Calculated properties

crystal, space group, system, theory, remark, result
3C-SiC, F-43m, "interstitial N, net spin 1 μB at charge +2 and 0 μB at charge +1", r2SCAN + one-dimensional multiphonon theory with HSE06 coupling, "the spin is unsure; a lower electronic state was found; other routes probably dominate; such values missed their lab check badly, and real capture can be far faster", "σn (direct multiphonon, 300 K, q = +2) 3.7e-23 cm²; direct multiphonon-emission cross section for valence-band hole capture at 300 K, q = +1 5e-20 cm²"
diamond cubic Si, -, "(Au_Si + Li_i) complex, spin magnetic moments of 1 and 0 μB in charge states -1 and -2, respectively", HSE06 + one-dimensional multiphonon theory, "the carrier changes its orbital on the way; such values missed their lab check badly, and real capture can be far faster", "σn (direct multiphonon, 300 K, q = -1) 1.3e-17 cm²; σn (direct multiphonon, 150 K, q = -1) 4e-18 cm²; σn (direct multiphonon, 450 K, q = -1) 1.8e-17 cm²; electron trapping coefficient at 300 K via direct multiphonon emission, trap charge state -1 prior to capture 2.6e-10 cm³/s; Ea of the electron capture cross section around 300 K, defect initially in charge state -1 0.03 eV"
zinc blende SZn, -, "Ge_Zn, spin magnetic moments of 1 and 0 μB in charge states +1 and 0, respectively", r2SCAN + one-dimensional multiphonon theory with HSE06 coupling, "other routes probably dominate; such values missed their lab check badly, and real capture can be far faster", "direct multiphonon-emission cross section for valence-band hole capture at 300 K, q = 0 2.7e-20 cm²"
alpha-GaN, -, "(S_N + Sn_Ga) complex, M_tot = 0 μ_B at q = +2, M_tot = 1 μ_B at q = +1, metastable state at q = +2", r2SCAN + one-dimensional multiphonon theory with HSE06 coupling, "the pair isn't bound at some charges; from an extrapolated curve; such values missed their lab check badly, and real capture can be far faster", "σn (direct multiphonon, 300 K, q = +2) 1e-14 cm²"
beta-Ga2O3, -, "K_Ga, gallium site having 6 oxygen neighbours, mean distance 2.00 Å, excess of spin-up over spin-down worth 1 μB at charge -1 and 0 μB at charge -2", HSE06 + one-dimensional multiphonon theory, "one charge is never the lowest (negative U); the carrier changes its orbital on the way; such values missed their lab check badly, and real capture can be far faster", "σn (direct multiphonon, 300 K, q = -1) 1.1e-21 cm²; σn (direct multiphonon, 150 K, q = -1) 4.4e-23 cm²; σn (direct multiphonon, 450 K, q = -1) 9.9e-21 cm²; electron trapping coefficient at 300 K via direct multiphonon emission, trap charge state -1 prior to capture 2.5e-14 cm³/s; Ea of the electron capture cross section around 300 K, defect initially in charge state -1 0.14 eV"
monoclinic HfO2, P21/c, "Nb on Hf's site next to Si on Hf's site, net spin 1 μB at charge -2 and 2 μB at charge -3", HISS + one-dimensional multiphonon theory with HSE06 coupling, "may be a broken-symmetry spin state; the pair isn't bound at some charges; such values missed their lab check badly, and real capture can be far faster", "σn (direct multiphonon, 300 K, q = -2) 1.9e-19 cm²"
rutile O2Ti, -, "Al_Ti, spin magnetic moments of 2 and 1 μB in charge states +1 and 0, respectively", DD-r2SCAN + one-dimensional multiphonon theory with HSE06 coupling, "the carrier changes its orbital on the way; depends on the cell's size; the host also self-traps holes; from an extrapolated curve; such values missed their lab check badly, and real capture can be far faster", "direct multiphonon-emission cross section for valence-band hole capture at 300 K, q = 0 3e-16 cm²"
monoclinic O2Zr, -, "Sn_Zr, spin magnetic moments of 1 and 0 μB in charge states -1 and -2, respectively", r2SCAN + one-dimensional multiphonon theory with HSE06 coupling, "one charge is never the lowest (negative U); such values missed their lab check badly, and real capture can be far faster", "σn (direct multiphonon, 300 K, q = -1) 4.3e-16 cm²"